DFT results

A Si atom (bonded to 4 Cl, and to O of the surface) of intact adsorbed SiCl4 on hydroxylated anatase TiO2(001), with 4.7 terminal OH per nm² (coverage 0.78 per nm²) was studied in HSE06 ΔSCF on r2SCAN+rVV10 geometries (remark: not checked against measurements; the real surface's full reconstruction is left out), where its core-level Si 2p3/2 binding-energy shift (relative to Si bonded to 4 Cl in gaseous SiCl4) equals -1.32 eV.

The etch step PF3(g) → F (on 3 Sr and 1 Ti) + PF2 (on 1 O and 2 Sr), with the surface's Ti-O, Sr-O and Sr-O parted (PF3 breaking its P-F bond) on bare tetragonal SrTiO3(001), SrO-ended (1.21 nm² cell) was studied in HSE06-D3(BJ)//r2SCAN+rVV10 (remark: not checked against measurements), where its reaction energy (from the separated reactants to the product) equals -3.11 eV.